DFT results

According to PBEsol, the ThCr2Si2-type Ba122(101) surface (11.2-Å-thick slab) (remark: doubtful) has a mean distance to the closest neighbouring atom of 2.470 Å, a separation of the film's two opposite outermost atomic planes of 10.10 Å and a shortest nearest-neighbor distance of 2.232 Å.

According to PBEsol, the (001) surface of HfGeO₄ (hafnium germanate) (space group I4₁/a, tetragonal) (5.2-Å-thick slab) has a mean distance to the closest neighbouring atom of 1.831 Å, a separation of the film's two opposite outermost atomic planes of 4.338 Å and a shortest nearest-neighbor distance of 1.785 Å.

According to PBE, the AlPd₂(010) surface (space group Pnma, orthorhombic) (4.1-Å-thick slab) has a mean distance to the closest neighbouring atom of 2.525 Å, a separation of the film's two opposite outermost atomic planes of 2.672 Å and a shortest nearest-neighbor distance of 2.496 Å.

At the rev-vdW-DF2 level, a 2D sheet of orthorhombic germanium selenide (4-layer slab) shows a mean distance to the closest neighbouring atom of 2.569 Å, a thickness d from the bottommost to the topmost atom of 19.15 Å and an average spacing between neighboring layers of 5.516 Å.

At the PBEsol level, the Fe₃Re(0001) surface (space group P6₃/mmc, hexagonal) (4.0-Å-thick slab) (remark: doubtful) shows a mean distance to the closest neighbouring atom of 2.353 Å, a separation of the film's two opposite outermost atomic planes of 1.891 Å and a shortest nearest-neighbor distance of 2.350 Å.

At the PBE+D3(BJ) level, a 2D sheet of 6H-cadmium iodide (space group P3m1, trigonal) (4-layer slab) shows a mean distance to the closest neighbouring atom of 2.998 Å, a thickness d from the bottommost to the topmost atom of 24.08 Å and an average spacing between neighboring layers of 6.870 Å.

At the PBEsol level, the GaInLi₃(112̄0) surface (space group R3m, rhombohedral) (6.8-Å-thick slab) shows a mean distance to the closest neighbouring atom of 2.726 Å, a separation of the film's two opposite outermost atomic planes of 5.117 Å and a shortest nearest-neighbor distance of 2.633 Å.

At the PBE level, a (101̄1)-oriented slab of NaNbO₃ (sodium niobate) (about 9 Å thick, with sulfur in place of the outermost oxygen) shows a mean distance to the closest neighbouring atom of 2.026 Å, a thickness d from the bottommost to the topmost atom of 9.506 Å and a d_NN between a substituted site and the rest of the film of 2.264 Å.

According to PBEsol, the ZnPbPF(100) surface (space group P4/nmm, tetragonal) (5.9-Å-thick slab) has a mean distance to the closest neighbouring atom of 2.384 Å, a separation of the film's two opposite outermost atomic planes of 4.366 Å and a shortest nearest-neighbor distance of 2.291 Å.

According to PBEsol, the Cr₂WTiC₂(110) surface (space group P4mm, tetragonal) (6.4-Å-thick slab) (remark: doubtful) has a mean distance to the closest neighbouring atom of 1.974 Å, a separation of the film's two opposite outermost atomic planes of 4.568 Å and a shortest nearest-neighbor distance of 1.901 Å.

At the LDA level, the (110) surface of tetragonal SiS2 (space group I-42d) (5.7 Å film) shows a mean distance to the closest neighbouring atom of 2.038 Å, a separation of the film's two opposite outermost atomic planes of 5.102 Å and a shortest nearest-neighbor distance of 1.941 Å.

According to PBEsol, the PbMg(001) surface (space group Pmma, orthorhombic) (21.4-Å-thick slab) has a mean distance to the closest neighbouring atom of 3.175 Å, a separation of the film's two opposite outermost atomic planes of 18.69 Å and a shortest nearest-neighbor distance of 3.135 Å.